Calculated properties

compound & theory & remark & result \\
\hline
RuAl (110)/AlF$_{3}$ (01−12) (rhombohedral trifluoride type) & r²SCAN+rVV10 & this method failed a lab check: a work of adhesion's change between two substrates & work of separation 0.420 J/m²; work of adhesion (at most twice the metal's surface energy) 0.417 J/m²; contact angle 148 degrees \\
ZnF$_{2}$ (110) [P4$_{2}$/mnm]/AlGaN$_{2}$ (010) [Pmc2$_{1}$] [wurtzite (10-10)] stack & r²SCAN+rVV10 & - & work of separation 1.46 J/m²; shortest distance across 1.87 Å; interface dipole 1.48 eV \\
BaB$_{2}$O$_{4}$ (11-20) [R3c]/K$_{2}$PdCl$_{4}$ (100) [P4/mmm] stack & r²SCAN+rVV10 & - & work of separation 0.481 J/m²; shortest distance across 2.48 Å; interface dipole 0.539 eV \\
SrO (100) [Fm-3m]/SrIn$_{2}$P$_{2}$ (0001) [P6$_{3}$/mmc] stack & r²SCAN+rVV10 & - & work of separation 0.759 J/m²; shortest distance across 2.18 Å; interface dipole -2.84 eV \\